First-principles data

* MgZnO2 in Pmc2_1, No. 26, Pt incorporated on the Mg sublattice, ordered alloy, elemental reference states for all atomic chemical potentials: rev-vdW-DF2 with HSE06 band edges (remark: not checked against measurements) formation energy with the Fermi level at midgap 7.68 eV, thermodynamically stable charge state at E_F = E_VBM + E_g/2 1 e
* MgZnSe2 in P-4m2, Ir on Zn's site, an ordered alloy, with the pure elements as reservoirs: r2SCAN+rVV10 with HSE06 band edges (remark: not checked against measurements) formation energy with the Fermi level at midgap 3.82 eV, thermodynamically stable charge state at E_F = E_VBM + E_g/2 0.00 e
* rhombohedral antimony tritelluride, interstitial Pt atom, Δμ_i = 0 for all elements, relative to the elemental phases: rev-vdW-DF2 with HSE06 band edges (remark: an unsure finite-size correction; a lower state may be missing; not checked against measurements) formation energy with the Fermi level at midgap 0.69 eV, thermodynamically stable charge state at E_F = E_VBM + E_g/2 0.00 e
* Ge4SeS3 in P-1, No. 2, Si incorporated on the Se sublattice, ordered alloy, elemental reference states for all atomic chemical potentials: rev-vdW-DF2 with HSE06 band edges (remark: not checked against measurements) formation energy with the Fermi level at midgap 2.25 eV, thermodynamically stable charge state at E_F = E_VBM + E_g/2 -2 e